DFT results

tetragonal RbIn4I5 (space group I4/m), (001) plane strained biaxially by +1.5% | HSE06 hybrid DFT (remark: without LO-TO splitting) | top zone-centre optical mode 99 cm⁻¹
tetragonal BeHgS2 (space group P-4m2) | r2SCAN meta-GGA | volume 19.6 Å³ per atom
trigonal CsGeTlCl6 (space group P312) | DFT (PBEsol) (remark: without LO-TO splitting) | top zone-centre optical mode 238 cm⁻¹
trigonal SrScPt2Ga2 (space group P-3m1) | DFT (PBEsol) | basal-plane resistivity scaling figure of merit (ρ_0λ) 10.55 10⁻¹⁶ Ω m² | out-of-plane (c-axis) ρλ product 27.90 10⁻¹⁶ Ω m² | Poisson's ratio ν_H in the Hill approximation 0.344 | longitudinal sound velocity v_l (polycrystalline) 3.731 km s⁻¹ | polycrystalline transverse sound velocity 1.820 km s⁻¹ | Debye temperature (elastic) 223.6 K
cubic RbKNaSb (space group F-43m) | r2SCAN meta-GGA | effective mass of electrons 0.14 m0
rhombohedral CaNi4O8 (space group R-3m), biaxially strained by +1.5% in the (0001) plane, cell otherwise fixed | DFT (PBEsol) | total magnetic moment per atom 0.14 μB/atom
rhombohedral Al5P4Sb (space group R3m), biaxially strained by +1% in the (0001) plane, cell otherwise fixed | PET-OMAD-S (machine-learned potential) | strain energy per atom 2.407 meV/atom | mean biaxial stress (tension positive) 1.701 GPa
tetragonal HfIrCu2 (space group P4/mmm), cell parameters taken from HfIrRh2 | DFT (PBEsol) | calculated bandgap energy 0.00 eV
trigonal NbPtS2Se2 (space group P-3m1) | optB88-vdW | density of states within about 0.2 eV of the Fermi energy 0.510 states/eV per atom | polycrystalline shear modulus in the Voigt-Reuss-Hill approximation 23.51 GPa | VRH-averaged elastic modulus E 59.41 GPa | elastic constant C11 130.0 GPa | elastic constant C12 38.45 GPa | elastic constant C13 19.81 GPa
triclinic ZnIn3AsTe4 (space group P1) | DFT-LDA | volume 31.1 Å³ per atom
tetragonal Mg2ScPd3 (space group P4/mmm) | r2SCAN+SOC | volume 16.5 Å³ per atom
TaHfWMo (space group F-43m), on the lattice of TaNbWMo | TM | calculated bandgap energy 0.00 eV